Calculated properties

formula & symmetry & system & theory & remark & result \\
\hline
NbSi$_2$ & P6$_2$22 & Na incorporated on the Si sublattice, chemical-potential range limited by precipitation of the pure elements or by vacancies forming spontaneously, without other compounds as competing phases & RPBE on r2SCAN geometries & not checked against measurements & solution energy (Nb-rich, Na from bulk Na) 2.50 eV; solution energy (Si-rich, Na from bulk Na) 3.29 eV \\
clean InN(0001) with a 2×2 In-adatom reconstruction & - & reaction N2H4(g) → N2H3* + H* (dissociative adsorption; N2H3 goes to the In rest atom and H to the In adatom) at an adatom and the nearest rest atom (bare In and bare In), 1.30 nm² surface cell & transition-state theory on rev-vdW-DF2//r2SCAN+rVV10 & r2SCAN+rVV10 missed its lab check on barriers; a structure isn't fully relaxed; its electronic state is in doubt; the surface has already gained unpaired spins & log10 of the rate constant of crossing the barrier in s⁻¹ (from the adsorbed state, 400 °C) 4.5; log10 of the rate constant of crossing the barrier in s⁻¹ (from the adsorbed state, 550 °C) 6.1; log10 of the rate constant of crossing the barrier in s⁻¹ (from the adsorbed state, 700 °C) 7.2 \\
amorphous oxide with a metal composition of In:Ga:Zn = 2:3:1 & - & Ga atom (bonded to 4 O at 1.83 to 1.86 Å), defect-free, melt-quenched sample 8 & LAK on r2SCAN geometries & such values missed their lab check; a learned potential made the glass & quadrupole coupling C_Q of ⁷¹Ga 10.2 MHz \\
product complex of the gas-phase ligand exchange Rh(hfac)(CO)2 + Zn(C2H5)2 → Rh(C2H5)(CO)2 + Zn(C2H5)(hfac) & - & singlet; hfac: hexafluoroacetylacetonate & ωB97M-V//ωB97X-D3(BJ) & not checked against measurements & enthalpy at 298 K relative to the separated reactants -76.0 kJ/mol \\
Si(111):Cl with a single Cl on every topmost Si atom & - & surface Si atom (bonded to 3 Si, and to Si of the adsorbate; 1.9 Å below the adsorbate-free surface's top heavy atom) beside reacted Si2H6 (split into SiH3 (on Si) and ClH3Si (with Cl from the slab, with no bond to the surface)), surface coverage 0.87 nm⁻² & r2SCAN+rVV10 & other products may be lower & bond length Si-Si 2.36 Å; bond length Si-Si (to the adsorbate) 2.37 Å \\
gas-phase reaction of IrH(CO)$_3$ with Si$_2$H$_6$ giving the oxidative-addition product IrH(SiH$_3$)$_2$(CO)$_3$ & - & - & PBE0-D3(BJ)//ωB97X-D3(BJ) & the same calculation in ωB97M-V missed its lab check on activation energies & activation enthalpy at 298 K (from separated reactants, singlet path) 7.2 kJ/mol \\
monoclinic Ga$_2$O$_3$ & - & Ir incorporated on the Ga sublattice, charge +2, spin 1, on the Ga site with 6 O at a mean 2.00 Å, about Cs symmetry, nucleus: Ga with 4 O at 1.81 to 1.94 Å, 3.39 Å from the atom with the most spin & DD-PBE0 on HSE06 geometries & the isotropic part lacks core polarization & isotropic ⁶⁹Ga hyperfine coupling a 5.69 MHz; axial ⁶⁹Ga hyperfine coupling b (A∥ = a + 2b) 1.93 MHz \\
perovskite-phase BaZrO$_3$ with 1 aluminum substituted for zirconium and 1 hydrogen interstitial for every 8 formula units & - & 0 K clamped monodomain response, lowest-energy atomic arrangement found, zero-stress geometry in Pm, axes a$_{pc}$ ≤ b$_{pc}$ ≤ c$_{pc}$ & r2SCAN+rVV10 with PBEsol's Born charges and ε∞ & not checked against measurements; functionals disagree on whether it's polar; its symmetry isn't settled & permittivity between fields of ±1 MV/cm (along c) 42.9; polarization induced by 1 MV/cm (along c, in the stiffer sense) 3.67 μC/cm²; energy density stored at 1 MV/cm (along c, in the stiffer sense) 1.83 J/cm³; polarization induced by 1 MV/cm (along c, in the softer sense) 3.75 μC/cm²; energy density stored at 1 MV/cm (along c, in the softer sense) 1.87 J/cm³ \\
gas-phase proton-transfer reaction TaF$_5$ + CH$_3$SH → Ta(CH$_3$S)F$_4$ + HF & - & - & ωB97X-D3(BJ) & - & reaction entropy at 298 K and 1 bar -11.8 J/(mol K); zero-point contribution to the reaction enthalpy 0.8 kJ/mol \\
interstitial Cl in amorphous In-Ga-Zn oxide (In:Ga:Zn = 2:1:1) & - & - & DD-PBE0 & a learned potential made the glass; not checked against measurements; a lower hop is often missed; one hop doesn't show how mobile it is; the sites that gave a value needn't be typical & standard deviation over sites of the lowest single-hop barrier (charge -1, Cl moves to another place) 0.51 eV \\
gaseous Mg(OH)(OtBu) & - & name: (tert-butoxo)(hydroxo)magnesium & binary-encounter-Bethe (BEB) theory on G0W0 levels//ωB97X-D3(BJ) & not checked against measurements & total electron-impact ionization cross section at 70 eV 18.5 Å²; total electron-impact ionization cross section at 100 eV 18.1 Å²; total electron-impact ionization cross section at 200 eV 14.4 Å²; total electron-impact ionization cross section at 500 eV 8.51 Å²; total electron-impact ionization cross section at 1000 eV 5.17 Å² \\
WSi2 & I4/mmm & Pd on W's site, rich limits set by the pure elements or spontaneous vacancies, ignoring other compounds & optB86b-vdW on r2SCAN geometries & not checked against measurements; may not be converged with the cell's size & solution energy (W-rich, Pd from bulk Pd) 1.75 eV; solution energy (Si-rich, Pd from bulk Pd) 0.83 eV \\
antiferrodistortive SrTiO$_3$ & - & Zn incorporated on the Ti sublattice, net spin moment: 1 μB for charge -1, 0 μB for charge -2 & HISS + one-dimensional multiphonon theory with HSE06 coupling & one charge is never the lowest (negative U); depends on the cell's size; may include a distortion of the host itself; other routes probably dominate; such values missed their lab check badly, and real capture can be far faster & direct multiphonon capture cross-section at 300 K (hole capture at charge -2) 3.4e-15 cm² \\
calcium-substituted bulk AlN in the graphite-like hexagonal phase (sheets held planar, 6.25% of cations substituted, compensated by removing 2.08% of the nitrogen) & - & zero stress, one Al$_{45}$Ca$_3$N$_{47}$ special quasirandom structure (SQS) & LDA & not checked against measurements & lattice constant a 3.319 Å; lattice constant c 4.151 Å \\
monolayer of SnSe$_2$ atop a polar Ga$_2$Se$_3$ monolayer isostructural with α-In$_2$Se$_3$ & - & 1×1/1×1 stacking, polar layer strained to match, polarization pointing toward SnSe$_2$ on its tetrahedral side & optB86b-vdW & not checked against measurements; rough, as the gap is nearly or fully closed & electrostatic potential step (vacuum above minus below) 0.796 V \\
Ni$_2$Si & Pnma & Ru diffusion by exchange with a vacancy, at a Ni lattice site with a paired Ni vacancy, cell axes ordered b < a < c & r2SCAN & - & Bader charge of Ru (at the transition state) -0.84 e; magnetic moment of Ru (at the transition state) 0 μB; relaxation volume (at the transition state) 1.3 Å³; shortest Ru-Si distance (at the transition state) 2.27 Å; shortest Ru-Ni distance (at the transition state) 2.57 Å \\